First-principles data

r2SCAN+D3(BJ) run on triclinic Sb2SeTe2 [P-1], chlorine at the selenium position (6-fold site), 1/6 substitution finished: substitution energy E_sub = -0.20 eV
PET-OMat-S (machine-learned potential) run on hexagonal Al3BaPd2 [P6/mmm], silver at the palladium position, 1/12 substitution finished: substitution energy E_sub = 1.11 eV
r2SCAN+rVV10 run on chalcopyrite copper indium sulfide, bismuth at the indium position, 1/8 substitution finished: substitution energy E_sub = 1.77 eV
SevenNet-l3i5 (machine-learned potential) run on cubic NbNi5 [F-43m], molybdenum at the niobium position, 1/4 substitution finished: substitution energy E_sub = 1.37 eV
DFT-PBEsol run on GeSi3C3Sn [Amm2], N substituting for C (4-fold site), 1 in 12 finished: substitution energy E_sub = -1.62 eV
MACE-MPA-0 (machine-learned potential) run on chalcopyrite CuGaSe2 [I-42d], S substituting for Se, 1 in 16 finished: substitution energy E_sub = -0.13 eV
DFT-PBEsol run on monoclinic silver carbonate [P21/m], cobalt at the carbon position, 1/6 substitution finished: substitution energy E_sub = 3.25 eV
r2SCAN+D3(BJ) run on HfS3 [P21/m], Cu substituting for S (site 1 of 3), 1 in 24 finished: substitution energy E_sub = 1.23 eV